Pd$_2$RuTe$_6$ (Pnnm, #58)
functional: r2SCAN+rVV10
mean Bader basin volume (Pd): 18.7 Å³
mean Bader basin volume (Ru): 17.6 Å³
mean Bader basin volume (Te): 27.3 Å³

YMnInTe$_3$ (P2$_1$/m, #11)
functional: r2SCAN+rVV10
mean Bader basin volume (Y): 16.5 Å³
mean Bader basin volume (Mn): 15.4 Å³
mean Bader basin volume (In): 30.2 Å³
mean Bader basin volume (Te): 44.0 Å³